Computed values

We ran r²SCAN+D3(BJ)-ATM on a two-dimensional structure of rhombohedral HfPt2S6 in R-3 (layer count 1) and found that its harmonic mean of the directional hole effective masses is 2.334 mₑ.
We ran WC on the (11-20) surface of NaLaSe2 in R-3m (13.0 Å film) (remark: doubtful: it includes the strain energy of another functional's geometry) and found that its surface energy γ is 0.70 J/m2.
When tetragonal TaRhNiZn in I-4m2 is calculated with r²SCAN+rVV10, the mean atomic volume is 13.5 Å3/atom.
When Gd3Cu3Sb4 in I-43d is calculated with r²SCAN50 (remark: doubtful), the theoretical width of the largest electronic gap close to E_F is 2.256 eV and the theoretical energy gap between occupied and unoccupied states is 2.256 eV.
When monoclinic Ti3TaC in C2/m is calculated with r²SCAN+SOC, the electronic density of states near the Fermi level (within about 0.4 eV) is 0.880 states/eV per atom.
We ran AM05 on substitutional Ta on the Mg site (TaMg) in rhombohedral magnesium cyanamide (MgCN2) in R-3m (1 in every 16 substituted) and found that its theoretical width of the largest electronic gap close to E_F is 2.735 eV and its theoretical energy gap between occupied and unoccupied states is 0.644 eV.
We ran DFT (PBEsol) on monoclinic Ta2Pt4Ni3 in C2/m (remark: without LO-TO splitting) and found that its ω_max(Γ) is 217 cm⁻¹.
We ran r²SCAN+rVV10 on the (100) surface of RbAgO2 in Cmcm (4.6 Å film) and found that its ionization energy is 3.64 eV.
When the (001) face of tetragonal Co8Al in I4/mmm (7.0 Å thick film) is calculated with EAM (force field), the surface energy γ is 1.95 J/m2.
We ran HSE06 hybrid DFT on the (10-10) surface of PdNi5 in P-3m1 (8.8 Å film) (remark: doubtful: the cells may be in different spin or electronic states, so their differences needn't come from the stated change) and found that its electronic density of states near the Fermi level (within about 0.2 eV) is 0.321 states/eV per atom, its degree of spin polarisation around E_F is -32.36 % and its maximum local spin moment is 1.246 μB.
We ran r²SCAN+rVV10+SOC on a two-dimensional structure of rhombohedral PbAt2 in R-3m (layer count 1) and found that its ionization energy is 5.39 eV.
When neutral antisite Al on the Ga sublattice (AlGa) in tetragonal ordered Ga0.25Al0.75P0.5As0.5 in P-4m2 (32-atom supercell, elemental reference states) is calculated with PET-OMat-S+D3(BJ) (machine-learned potential), the E_form is -0.35 eV.
We ran r2SCAN meta-GGA on a neutral Ga-on-Al antisite (site 1 of 3) in YGaAl6N8 in P-42m (32-atom cell, from the pure elements) and found that its E_form is 1.86 eV.
We ran HISS on the (100) face of orthorhombic MgZn2S2Te in Imm2 (10.0 Å thick film) and found that its theoretical bandgap is 2.93 eV.
We ran MS1 on the (110) face of half-Heusler CePtBi (9.6 Å thick film) and found that its vacuum work function is 3.27 eV.
We ran HSE06 hybrid DFT on the (001) surface of Y2OS2 in P21/c (10.1 Å film) and found that its theoretical bandgap is 3.62 eV.